DFT results

[r2SCAN ΔSCF on r2SCAN+rVV10 geometries] bare (111)-oriented gold surface, surface Au atom (bonded to 9 Au, and to Cl of the adsorbate; level with the adsorbate-free surface's top heavy atom; one of 3 alike) beside the adsorbed product of the step TiCl4 → TiCl3* + Cl*, adsorption density 0.86 nm⁻² (remark: its lab check passed, but had no case like this; the real surface's full reconstruction is left out; the product may have lower forms): core-level Au 4f7/2 binding energy (from the Fermi level, calibrated to one measured line) = 83.52 eV, core-level Au 4f7/2 binding-energy shift (relative to the substrate's own line) = -0.42 eV, initial-state part of the Au 4f7/2 shift (relative to the substrate's own line) = -0.41 eV, final-state (screening) part of the Au 4f7/2 shift (relative to the substrate's own line) = -0.01 eV
[HSE06 on r2SCAN+rVV10 geometries] ZrO2:Ba (Pca2₁, 6.25% cation-site substitution, 3.12% of O sites vacant for charge balance), epitaxial constraint: polar phase (001), biaxial strain 0%, orientation of lowest energy for this phase, 1 SQS, Zr30Ba2O62 (remark: not checked against measurements): calculated band gap (counting any defect levels) = 5.21 eV
[r²SCAN] Ca,Ta-codoped polar orthorhombic ZrO2 (Pca2₁) with 6.25% Ca and 12.5% Ta on the cation sites, fully relaxed, single Zr26Ta4Ca2O64 SQS (remark: not checked against measurements): mean optical permittivity = 5.03
[HSE] rutile TiO2, Mo_{Ti}, charge -1, spin 3/2, about D2h symmetry, nucleus: Ti with 6 O at 1.92 to 2.00 Å, 3.56 Å from the atom with the most spin, mean of 4 alike (remark: hardly checked against measurements for such a metal; the orbital term is left out, and may be large): axial ⁴⁷Ti hyperfine coupling b (A∥ = a + 2b) = -0.25 MHz